Simulation summary

CrNi12Ge3 in P4/mmm | r2SCAN | magnetisation μ0M 0.12 T | spin polarisation at the Fermi level 40 %